intermetallic YRu2Al10(100) surface in Cmcm
functional: r2SCAN
surface energy per unit area: 1.38 J/m²

Hf3GeO8 in I-42m
functional: at 1064 nm, r²SCAN carried to HSE06's gap by Miller's rule
largest second-harmonic d coefficient for all-parallel polarisations at a fundamental wavelength of 1064 nm: 2.28 pm/V
powder SHG coefficient at 1064 nm: 1.67 pm/V
NLO FOM d²/n³ (phase-matched, 1064 nm): 0.25 pm²/V²

CdGaSbTe in R3m, temperature: 300, grain: 20, mass of: Cd, mass: 200.6
functional: Boltzmann equation in r²SCAN, with Cd's mass set to 200.6
directionally averaged κ_L at 300 K from the r2SCAN phonon BTE with one element's mass altered: 6.21 W/mK
lattice thermal conductivity along the most conductive direction at 300 K (BTE, r2SCAN, atomic mass of one element changed): 6.87 W/mK
lowest directional κ_L at 300 K (r2SCAN, phonon BTE, mass of one element altered): 4.89 W/mK
κ_lat anisotropy ratio (max/min) at 300 K from the r2SCAN phonon BTE with mass substitution on a single element: 1.41
κ_lat (avg., isotopically pure, 300 K, r2SCAN-BTE, mass of one element modified): 6.33 W/mK
average frequency-normalised phonon broadening at 300 K from Boltzmann transport in r2SCAN with a modified mass for one element: 1.45 %

orthorhombic PdSi
functional: linear response in r²SCAN
r2SCAN electron-phonon coupling strength: 0.36

lanthanum bismuth oxide La2Bi2O7 in Fd-3m
functional: r2SCAN
633 nm reflectivity contrast between light polarizations: 0 points
imaginary part of the interband dielectric function averaged over 800–2500 nm: 0.3
average 700–1350 nm optical absorption per particle volume for a small spherical nanoparticle in water: 0.77 μm² per μm³
average 400–700 nm optical absorption per particle volume for a small spherical nanoparticle in water: 4.4 μm² per μm³

PrSmS3 in R-3
functional: r²SCAN+rVV10
remark: 4f moments left out
magnetic moment per atom: 0.00 μB/atom

intermetallic Ca2NiPd2 in Cmce
functional: anisotropic Eliashberg theory in r²SCAN
anisotropic Migdal–Eliashberg critical temperature T_c calculated with r²SCAN: 0.0 K

MgZn3Se4 in I-42m
functional: r2SCAN
density: 4.72 g/cm³
energy relative to competing phases: 11 meV/atom
E_coh: 3.02 eV/atom